Computed values

formula & case & theory & remark & E$_{seg}$ at the most stable site vs. the same site type in bulk CoSi$_2$ (negative if bound) [eV] \\
\hline
Mg substituting for Co at the Σ11 (113)[1-10] symmetric tilt grain boundary in fluorite CoSi2 & 1.07 solute atoms per nm² & GGA-PBEsol & not checked against measurements & -2.46 \\